First-principles data

Crystal; System; Functional; Remark; Lowest-formation-energy charge state with the Fermi level at the valence band edge of 4H-SiC [e]; Stable charge state for EF at the 4H-SiC conduction band minimum [e]
substitutional Si on the C site near the SiO2/4H-SiC(1-100) interface; 5.6 Å past interface 1 into 4H-SiC, position bonded to 4 silicon atoms; HISS; "one site in one model; shallow levels aren't counted"; 2; 0.00